First-principles data

With r²SCAN, we obtain for B2NAs in Pmn21 a frequency of the highest optical mode at Γ in the computed cell of 974.8 1/cm. With Hartree-Fock, we obtain for Sr2Mg4Bi3Sb in Amm2 a frequency of the highest optical mode at Γ in the computed cell of 299.8 1/cm and an alloy formation enthalpy from the I4/mmm parent compounds SrMg2Bi2 and SrMg2Sb2 of 0.907 meV per atom. With PET-MAD-S 1.6 (machine-learned potential), we obtain for HfRbCsBr4I2 in Cm, No. 8 a frequency of the highest optical mode at Γ in the computed cell of 196.9 1/cm. With HSE, we obtain for Ag6SbAsO8 in P23 a frequency of the highest optical mode at Γ in the computed cell of 786.7 1/cm. With r2SCAN+D3(BJ), we obtain for SbTeI in P3m1 a frequency of the highest optical mode at Γ in the computed cell of 180.7 1/cm. Calculations on AlGaIn4P2As4 in P1, No. 1 with HSE yield a frequency of the highest optical mode at Γ in the computed cell of 378.4 1/cm and an alloy formation enthalpy from the R3 parent compounds Ga5AlP2As4 and In5AlP2As4 of 8.141 meV per atom. Calculations on GaV5 in P2/m, No. 10 with MACE-MPA-0 (machine-learned potential) yield a frequency of the highest optical mode at Γ in the computed cell of 245.3 1/cm. Calculations on VLaO4 in I4_1/a, No. 88 with r²SCAN yield a frequency of the highest optical mode at Γ in the computed cell of 850.7 1/cm. With SevenNet-0+D3(BJ) (machine-learned potential), we obtain for ScSbTi4O11 in Cm a frequency of the highest optical mode at Γ in the computed cell of 862.9 1/cm. Calculations on WZ GaAs with GFN1-xTB (tight binding) yield a frequency of the highest optical mode at Γ in the computed cell of 222.1 1/cm. With PET-OMat-S (machine-learned potential), we obtain for SrCaRh3Zn in R3m a frequency of the highest optical mode at Γ in the computed cell of 222.8 1/cm and an alloy formation enthalpy from the R-3m parent compounds Sr2Rh3Zn and Ca2Rh3Zn of 7.549 meV per atom. Calculations on AlInTlAgF6 in F-43m, No. 216 with DFT-LDA yield a frequency of the highest optical mode at Γ in the computed cell of 602.3 1/cm. With r²SCAN, we obtain for Pt2RbKCs2C4 in Cm, No. 8 (remark: doubtful: differences from other cells or methods may come from unequal k-meshes, smearings or other settings) a frequency of the highest optical mode at Γ in the computed cell of 1841 1/cm. Calculations on AuPd in R-3m, No. 166 with EAM (force field) yield a frequency of the highest optical mode at Γ in the computed cell of 175.6 1/cm. With HSE, we obtain for SnZn2SiAs2P2 in P1, No. 1 a frequency of the highest optical mode at Γ in the computed cell of 462.1 1/cm and an alloy formation enthalpy from the I-4 parent compounds Zn2SnSiAs4 and Zn2SnSiP4 of 3.424 meV per atom. With HSE, we obtain for Al3NiWNb in R3m, No. 160 a frequency of the highest optical mode at Γ in the computed cell of 571.3 1/cm and an alloy formation enthalpy from the R-3m parent compounds W2NiAl3 and Nb2NiAl3 of -34.53 meV per atom. With PET-MAD-S 1.6+D3(BJ) (machine-learned potential), we obtain for Ge2STeSe2 in Cm, No. 8 a frequency of the highest optical mode at Γ in the computed cell of 395.6 1/cm. With SevenNet-l3i5 (machine-learned potential), we obtain for Ag2CoSnS4 in I-42m (-1.6% biaxial strain in the (100) plane) a frequency of the highest optical mode at Γ in the computed cell of 284.7 1/cm, an energy relative to the unstrained structure of 1.472 meV per atom and a mean biaxial stress (tension positive) of -0.631 GPa. With GGA-PBEsol, we obtain for ZnSiAsP in I2_12_12_1, No. 24 a frequency of the highest optical mode at Γ in the computed cell of 459.4 1/cm and an alloy formation enthalpy from the I-42d parent compounds ZnSiP2 and ZnSiAs2 of 7.680 meV per atom. Calculations on AgNaY2S4 in Pm, No. 6 with GGA-PBEsol yield a frequency of the highest optical mode at Γ in the computed cell of 312.4 1/cm. With r²SCAN, we obtain for BaCN2 in R-3m, No. 166 a frequency of the highest optical mode at Γ in the computed cell of 2033 1/cm. With HSE, we obtain for WHg2O4 in C2/c, No. 15 a frequency of the highest optical mode at Γ in the computed cell of 940.0 1/cm. Calculations on FeInF6 in P-1, No. 2 (under uniaxial strain of -1.5% in the [11-20] direction) with HSE yield a frequency of the highest optical mode at Γ in the computed cell of 634.9 1/cm and a largest on-site spin moment of 4.289 Bohr magnetons. Calculations on InMgPt in F-43m, No. 216 with PET-OMat-S (machine-learned potential) yield a frequency of the highest optical mode at Γ in the computed cell of 223.9 1/cm and an alloy formation enthalpy from the Fm-3m parent compounds PtIn2 and PtMg2 of -39.41 meV per atom. With HSE, we obtain for Cd2Zn2STeSe2 in Amm2 a frequency of the highest optical mode at Γ in the computed cell of 265.8 1/cm and an alloy formation enthalpy from the Amm2 parent compounds Cd2Zn2STe3 and Cd2Zn2SSe3 of 14.09 meV per atom. With r²SCAN, we obtain for CsGeSeS2 in P1, No. 1 a frequency of the highest optical mode at Γ in the computed cell of 480.5 1/cm. Calculations on Ba2TlTaO6 in Fm-3m with GGA-PBEsol yield a frequency of the highest optical mode at Γ in the computed cell of 801.8 1/cm. With rVV10, we obtain for SiSe2 in P-3m1 a frequency of the highest optical mode at Γ in the computed cell of 435.6 1/cm. With r2SCAN+D3(BJ), we obtain for VTiBr6 in P-31m, No. 162 (fixed HfVBr6 cell) a frequency of the highest optical mode at Γ in the computed cell of 306.6 1/cm and a largest on-site spin moment of 2.389 Bohr magnetons. Calculations on ScN in P4_2/mnm, No. 136 with optPBE-vdW yield a frequency of the highest optical mode at Γ in the computed cell of 647.3 1/cm. Calculations on Ba2CaScSb2 in P-4m2 with PET-OMat-S (machine-learned potential) yield a frequency of the highest optical mode at Γ in the computed cell of 200.8 1/cm and an alloy formation enthalpy from the P4/nmm parent compounds BaCaSb and BaScSb of 48.79 meV per atom. With r²SCAN, we obtain for AlGa2BSb3As in Pm a frequency of the highest optical mode at Γ in the computed cell of 543.8 1/cm and an alloy formation enthalpy from the Pm parent compounds AlB3Sb3As and AlGa3Sb3As of 31.26 meV per atom.